First-principles data

formula & space group & system & method & remark & result \\
\hline
BaSrZr2O6 & I-42m, no. 121 & niobium on the zirconium site (Nb(Zr)), 1/8 substitution & r²SCAN & doubtful: the moment doesn't fit the electron count, so bands are partly filled on this k-mesh & cell spin magnetic moment 0.633 Bohr magnetons; largest local spin magnetic moment μ_spin 0.218 Bohr magnetons \\
Ga4P3As & R-3m & Si substituting for As, 1 in 4 & vdW-DF2 & doubtful & cell spin magnetic moment 0.270 Bohr magnetons; largest local spin magnetic moment μ_spin 0.058 Bohr magnetons \\
LaTaO4 & Cmc2_1, no. 36 & molybdenum on the tantalum site (Mo(Ta)), 1/4 substitution & PBEsol & - & cell spin magnetic moment 1 Bohr magnetons; largest local spin magnetic moment μ_spin 0.681 Bohr magnetons \\
chalcopyrite AgGaS2 & - & neutral vacant silver site (Va(Ag)), periodic cell with 32 atoms & r²SCAN & doubtful & cell spin magnetic moment 0.909 Bohr magnetons \\
6H-CdI2 & P3m1, no. 156 & selenium on the iodine site (Se(I)) (site 3 of 6), doped with 4.17% selenium & PBE+D3 & - & cell spin magnetic moment 0.998 Bohr magnetons; largest local spin magnetic moment μ_spin 0.265 Bohr magnetons \\
BeCo & Pm-3m & As substituting for Be, 1 in 16 & PBEsol & doubtful & cell spin magnetic moment 3.426 Bohr magnetons \\
BN & Fmm2, no. 42 & neutral vacant boron site (Va(B)), periodic cell with 24 atoms & r²SCAN & - & cell spin magnetic moment 3 Bohr magnetons; largest local spin magnetic moment μ_spin 0.619 Bohr magnetons \\
InGaPAs & R3m, no. 160 & neutral vacant gallium site (Va(Ga)), periodic cell with 28 atoms & AM05 & doubtful & cell spin magnetic moment 0.000 Bohr magnetons; largest local spin magnetic moment μ_spin 0.000 Bohr magnetons \\
Pb2F2ClBr & P4mm, no. 99 & neutral lead antisite on the bromine site (Pb(Br)), periodic cell with 24 atoms & PBE & - & cell spin magnetic moment 1 Bohr magnetons; largest local spin magnetic moment μ_spin 0.585 Bohr magnetons \\
Y2SSe2 & P-6m2, no. 187 & neutral vacant yttrium site (Va(Y)) (6-fold site), (0001) biaxial strain ε = -1% (indexed on the ordered crystal's axes), 35 atoms per cell & PBEsol & doubtful & cell spin magnetic moment 0.998 Bohr magnetons \\
LiCuIn2Se4 & I-4, no. 82 & neutral copper antisite on the indium site (Cu(In)) (site 2 of 2), periodic cell with 32 atoms & r2SCAN+D3(BJ)-ATM & doubtful: the moment doesn't fit the electron count, so bands are partly filled on this k-mesh & cell spin magnetic moment 0.580 Bohr magnetons; largest local spin magnetic moment μ_spin 0.101 Bohr magnetons \\
GaAlN2 & P3m1, no. 156 & neutral vacant gallium site (Va(Ga)), periodic cell with 36 atoms & r2SCAN+rVV10 & - & cell spin magnetic moment 3 Bohr magnetons; largest local spin magnetic moment μ_spin 0.477 Bohr magnetons \\
WMo3Se3Te5 & P3m1, no. 156 & neutral molybdenum antisite on the selenium site (Mo(Se)) (site 2 of 3), periodic cell with 36 atoms & rev-vdW-DF2 & doubtful: the moment doesn't fit the electron count, so bands are partly filled on this k-mesh & cell spin magnetic moment 1.375 Bohr magnetons; largest local spin magnetic moment μ_spin 0.870 Bohr magnetons \\
Ga3Al3PAs5 & P3m1, no. 156 & silicon on the arsenic site (Si(As)) (site 5 of 5), 1/20 substitution & LDA & doubtful & cell spin magnetic moment 0.383 Bohr magnetons; largest local spin magnetic moment μ_spin 0.034 Bohr magnetons \\
HfSiO4 & F-43m, no. 216 & neutral vacant silicon site (Va(Si)), periodic cell with 24 atoms & PBEsol & - & cell spin magnetic moment 4 Bohr magnetons; largest local spin magnetic moment μ_spin 1.030 Bohr magnetons \\
greenockite (CdS) & - & arsenic on the sulfur site (As(S)), 5.56% As doping, -0.8% biaxial strain in the (0001) plane & PBE & - & cell spin magnetic moment 1 Bohr magnetons; largest local spin magnetic moment μ_spin 0.225 Bohr magnetons \\